At the PW91 level, 2H delafossite copper indium oxide (remark: doubtful: it includes the strain energy of another functional's geometry) shows a formation energy of -1.15 eV/atom.

According to LAK, ThIrIn (P-62m) (remark: doubtful: it includes the strain energy of another functional's geometry) has a formation energy of -0.92 eV/atom.

According to r²SCAN, Ni3ZnO4 (Pm-3n) has a formation energy of -1.10 eV/atom.

At the MACE-MPA-0 (machine-learned potential) level, PbZnSeTe (R3m) shows a formation energy of -0.44 eV/atom.

At the r²SCAN+D3(BJ) level, Ta4Se5S3 (Cm) shows a formation energy of -1.06 eV/atom.

According to LAK, PbAl2SnO6 (I-42m) (remark: doubtful: it includes the strain energy of another functional's geometry) has a formation energy of -2.27 eV/atom.

According to RPBE, GeInSbS4 (I-4m2) has a formation energy of -0.18 eV/atom.

At the PBE+U level, Lu3Eu2Si3 (P63/mcm) shows a formation energy of -0.44 eV/atom.

According to GGA-PBE, Cu2AuSn (F-43m) has a formation energy of 0.12 eV/atom.

According to DFT-LDA, LiScCo4Se8 (F-43m) has a formation energy of -0.49 eV/atom.

At the PET-OMAD-S (machine-learned potential) level, ordered SnGe1.5Si0.5N4 (Cm) shows a formation energy of -0.17 eV/atom.

At the GGA-PBE level, CsGe3P3 (Pmc21) shows a formation energy of -0.23 eV/atom.

At the DFT-LDA level, Re3Mn3Sn2 (Pm) shows a formation energy of 0.27 eV/atom.

According to GGA-PBEsol, HfNb3N4 (R-3m) has a formation energy of -1.41 eV/atom.

At the r²SCAN level, Hf3Ta3Al6C10 (P-3m1) (remark: doubtful: it includes the strain energy of another functional's geometry) shows a formation energy of -0.61 eV/atom.

According to GGA-PBE, Mn2CoP (I-4) has a formation energy of -0.36 eV/atom.